At the LAK + Landauer transport level, the [1-10]-axis Σ11 (113) symmetric tilt CSL boundary with ruthenium solute atoms in body-centred cubic molybdenum (substitutional solute on the Mo site, 3.04 atoms nm⁻²) (remark: the same calculation in r2SCAN missed its lab check on pure metals' clean boundaries; may not be converged) shows an increase in resistance-area product over the clean boundary of 0.135 fΩ m², an ASR (area-specific resistance) of 1.04 fΩ m², a mean electron reflection probability of 55.1 % and an area-normalised Landauer conductance, G/A of 0.5276 ×10¹⁵ S/m².
According to r2SCAN+rVV10, the band of the bend of OH bonded to Hf and Si (one mode per cell) at the reacting site after the step O-HfI3* + H2O → O-HfI2(OH)* + HI (earlier: HfI4 binds at O-H and loses I as HI) on (101) surface of α-cristobalite SiO2 with 4.9 Q³ silanols/nm² (supercell cross-section 1.6 nm²) (remark: such values missed their lab check in r2SCAN+rVV10; the product may have lower forms) has a harmonic vibrational frequency of 1170 1/cm and a harmonic vibrational frequency upon H-to-D isotopic substitution of 887 1/cm.
According to PBEsol at r2SCAN's lattice, the P_Si–F_i pair in 4H-SiC (4H polytype, charge state 0, point group Cs) (remark: further local modes may be missing) has a ⟨d(P–C)⟩ over 4 C neighbors of the defect P of 1.833 Å and a ⟨d(F–Si)⟩ over 3 Si neighbors of the defect F of 1.882 Å.
According to HSE06 on r2SCAN geometries, an O atom (bonded to 4 Zn; 3.61 Å from the defect) at an O vacancy with one H 2.5 Å away (charge -1; as H on metal; the missing O was bonded to 1 Ga and 3 Zn; the metals nearest to the vacant site are Ga at 1.6 Å, Zn at 1.6 Å, Zn at 1.7 Å, Zn at 2.5 Å and Ga at 3.2 Å) in gallium zinc oxide (amorphous, 1 Ga per 5 Zn) (remark: such values missed their lab check; a learned potential made the glass; metals trap two of the electrons, and in HSE06 such forms are almost never as stable as charge +1) has a ¹⁷O C_Q of 2.35 MHz.
According to RPBE//rev-vdW-DF2, SiHC(CH3)(NCH3)2 on Ni(111) (remark: the same calculation in rev-vdW-DF2 missed its lab check; some starts fell apart, so it may be short-lived) has an energy of formation from CH4(g), NH3(g), SiH4(g) and H2(g) of 6.48 eV.
According to r2SCAN+rVV10, the reaction P-O + H2S → P-SH + H-O of one molecule with one P-O bond in borophosphosilicate glass with three B and two P to 14 Si (modelled as Si28B6P4O75) (at one 1.56 Å bond picked as typical, with the attacked P bonded to 4 O, and the leaving O to 1 P and 1 Si at an angle of 134° to the bond, with the molecule beside it, before it reacts) (remark: the glass is a bond-switching model) has a r(P_attacked–O_leaving) of 1.55 Å, a P···S separation of the attacked centre and the guest molecule's S of 3.52 Å, a distance of the transferred hydrogen atom from the molecule's sulfur atom of 1.35 Å and a distance d(O–H) between the leaving and transferred atoms of 3.29 Å.
According to r²SCAN, gold at the coincidence-lattice interface between the (001) faces of Mo and TiN (one impurity atom per 0.79 nm², near-coincidence match of 8:9 surface cells, in-plane rotation 45°, misfit accommodated by straining TiN -0.7% and -0.7%) (remark: not checked against measurements; an idealized interface, with no sites tried inside the TiN) has a solute free-surface segregation energy, TiN fracture surface vs bulk Mo substitutional site (negative if favourable) of -0.48 eV.
At the r2SCAN+rVV10 level, the reaction In(CH3)2* → InCH3* + CH3* (decomposition of an adsorbed fragment; the group's CH3 moves to a surface Ga atom that is three or more bonds from its site, and its In atom bonds to a surface Ga atom that is bonded to its site) at two bonded surface atoms (Ga-CH3 and Sb-In(CH3)2) on otherwise clean GaSb(110) (1.58 nm² cell) (remark: the surface rearranged as it relaxed) shows a zero-point energy correction to the activation energy of -0.02 eV and a change in zero-point energy on reaction of 0.00 eV.
According to r2SCAN molecular dynamics, the recoil ejection of SiHF from the surface of dimerized Si0.5Ge0.5(100) (2×1) precovered with one H per dimer atom and loaded with an additional 3.3 HF per nm² (SiHF launched as a whole with 5.479 eV along the outward normal, its Si having 2 bonds to surface Ge and lying 3.13 Å below the outermost atom, 1.22 nm² surface cell, T = 0 K, single trajectory) has a sphere-integrated magnetic moment on the SiHF fragment after 11.8 fs of 0.00 μ_B, a sphere-integrated magnetic moment on the SiHF fragment after 23.8 fs of 0.00 μ_B, a sphere-integrated magnetic moment on the SiHF fragment after 40.3 fs of 0.00 μ_B, a sphere-integrated magnetic moment on the SiHF fragment after 65.8 fs of 0.18 μ_B, a sphere-integrated magnetic moment on the SiHF fragment after 106.3 fs of 0.00 μ_B and a sphere-integrated magnetic moment on the SiHF fragment after 154.28 fs of 0.00 μ_B.
According to ωB97M(2) with measured sublimation enthalpies and rev-vdW-DF2's formation energy of the solid, the reaction 2 Ni(iPr-amd)2(g) + 4 [Al(CH3)2Cl]2(g) → Ni2Al3(s) + 4 Al(iPr-amd)Cl2(g) + Al(CH3)3(g) + 13 CH3(g) (iPr-amd: N,N'-diisopropylacetamidinate) (remark: the same calculation in ωB97M-V missed its lab check) has a ΔH_rxn(298 K) of 16.63 eV.
According to LAK on r2SCAN+rVV10 geometries, 2H-WSe2 (P63/mmc) substitutionally doped with chlorine to 6.7×10²⁰ cm⁻³ (2.08% of the selenium sites) (periodically doped bulk layered solid, neutral dopants, cell held at the pristine r2SCAN+rVV10 size and shape, no spin-orbit interaction) (remark: not checked against measurements) has a Fermi level position above the conduction band edge of the undoped host in the rigid-band approximation (RBA) at the same electron count of 0.160 eV and a D(E_F) for rigid bands of the pure host at matched electron density of 6.8e+21 per eV per cm³.
At the harmonic transition-state theory on r2SCAN+rVV10//rev-vdW-DF2 level, the reaction IrCp(CO)2* → IrCp(CO)* + CO* on Ir(111) precovered with 5.6 NH per nm² (1.61 nm² cell) (remark: the same calculation in rev-vdW-DF2 missed its lab check on clean surfaces' barriers; the layer rearranges into a lower form than its reference; the layer has a lower arrangement that the search missed; counts from the reactant's rearranged layer; the top may be too high, as its layer is in a higher form than the reactant's; the search may have missed a lower arrangement of the layer; may be too fast, as any rise to the separated fragments isn't counted) shows a log10 of the forward rate constant in s⁻¹ at 200 °C of 5.8, a log10 of the forward rate constant in s⁻¹ at 300 °C of 7.0 and a log10 of the forward rate constant in s⁻¹ at 400 °C of 7.8.